Simulation summary

Hg3Ga6S11 (P1)
functional: DFT-PBEsol
cell volume per atom: 22.5 Å³ per atom

Ba₂GdSbO₆ double perovskite
functional: DFT-PBE
cell volume per atom: 15.7 Å³ per atom